We ran r2SCAN on RuHf2 (P4/mmm) (on the lattice of Ta2Ru) and found that its min. optical phonon freq. at Γ (imag. as negative) is 73.98 cm⁻¹. We ran r2SCAN on ordered GaP0.2As0.8 (I-4m2) and found that its min. optical phonon freq. at Γ (imag. as negative) is 65.02 cm⁻¹. We ran r2SCAN on Ir2Zr2La (I4/mmm) (at 2 GPa) and found that its min. optical phonon freq. at Γ (imag. as negative) is 76.76 cm⁻¹. When YNi4Sn (Cmmm) is calculated with PBEsol, the min. optical phonon freq. at Γ (imag. as negative) is 84.79 cm⁻¹.